Simulation summary

unsupported ultrathin film of rutile-phase TiO<sub>2</sub> (P42/mnm) consisting of 7 cation planes parallel to (101), bare
functional: r2SCAN+rVV10
remark: not checked against measurements
specific surface energy (mean of both faces): 1.49 J m⁻²
vacuum-level difference ΔE<sub>vac</sub> between the two sides (absolute value): 0.01 eV

slab model of the tetragonal HfO<sub>2</sub> (110) surface (P42/nmc, free-standing, 6 cation layers), indexed on a 3.6 × 3.6 × 5.2 Å cell, bare, held to its symmetry
functional: PBEsol on r2SCAN+rVV10 geometries
remark: not checked against measurements; keeps its phase only while its symmetry is held
specific surface energy (mean of both faces): 1.92 J m⁻²
relative energy with the bulk monoclinic (P21/c) phase set to zero: 655.2 meV per cation
vacuum-level difference ΔE<sub>vac</sub> between the two sides (absolute value): 0.00 eV

a free-standing (112) film of 8 cation layers cut from tetragonal (P42/nmc) Hf0.5Zr0.5O2, indexed on a 3.6 × 3.6 × 5.2 Å cell, Hf and Zr in alternate planes, 2×1 cell, bare
functional: r2SCAN+rVV10
remark: not checked against measurements; it may have no barrier to the lower form; only metastable
specific surface energy (mean of both faces): 1.98 J m⁻²
relative energy with the bulk monoclinic (P21/c) phase set to zero: 662.1 meV per cation
ΔE above the lowest-energy configuration found for the same film: 60 meV per cation
vacuum-level difference ΔE<sub>vac</sub> between the two sides (absolute value): 0.00 eV

IrSi (space group Pnma), (201) surface, outer planes as cut: Si/Ir/IrSi/IrSi at depths of 0.0/0.4/0.6/1.6 Å, axes: 5.6 × 3.3 × 6.3 Å
functional: r2SCAN+rVV10//rev-vdW-DF2
remark: not checked against measurements
specific surface energy: 2.96 J m⁻²

slab model of the tetragonal ZrO<sub>2</sub> (100) surface (P42/nmc, free-standing, 10 cation layers), indexed on a 3.6 × 3.6 × 5.2 Å cell, bare
functional: r2SCAN+rVV10
remark: not checked against measurements; it may have no barrier to the lower form; only metastable
specific surface energy (mean of both faces): 1.86 J m⁻²
relative energy with the bulk monoclinic (P21/c) phase set to zero: 494.6 meV per cation
ΔE above the lowest-energy configuration found for the same film: 55 meV per cation
vacuum-level difference ΔE<sub>vac</sub> between the two sides (absolute value): 0.00 eV

a free-standing (110) film of 5 cation layers cut from α-PbO2-type (Pbcn) GeO2, indexed on a 4.3 × 5.3 × 4.8 Å cell, bare
functional: r2SCAN+rVV10
remark: not checked against measurements
specific surface energy (mean of both faces): 1.71 J m⁻²
relative energy E<sub>rel</sub> (bulk P42/mnm rutile = 0): 448.0 meV per cation
E<sub>rel</sub> of the parent bulk (ref. bulk rutile, P42/mnm): 99.7 meV per cation
vacuum-level difference ΔE<sub>vac</sub> between the two sides (absolute value): 0.01 eV